At the vdW-DF2 level, the (11-20) surface plane of intermetallic Co3Pd3Ni (R3m, No. 160) (6.5-Å-thick slab) shows a WF of 4.6 eV. At the HISS level, an atomically thin sheet of AgBrCl (Cm, No. 8) (thickness 1 layer) (remark: doubtful) shows a WF of 6.9 eV. According to r2SCAN+rVV10, the (10-11) surface plane of intermetallic Ti6Ni7 (R-3m, No. 166) (8.1-Å-thick slab) has a WF of 4.1 eV. At the r2SCAN+SOC level, the (110) surface plane of tantalum osmium antimonide TaOsSb (F-43m, No. 216) (13.1-Å-thick slab) (remark: doubtful) shows a WF of 4.3 eV.